Computed values

[r²SCAN] LuSc5Ta2O14 (space group C2) (remark: doubtful: it includes the strain energy of another functional's geometry): energy of mixing from Lu3TaO7 and Sc3TaO7 in the C2221 structure = -14.88 meV/atom
[PBE0] orthorhombic TaSc₂LuO₇ (space group C222₁, #20) (remark: doubtful: it includes the strain energy of another functional's geometry): energy of mixing from Lu3TaO7 and Sc3TaO7 in the C2221 structure = -29.79 meV/atom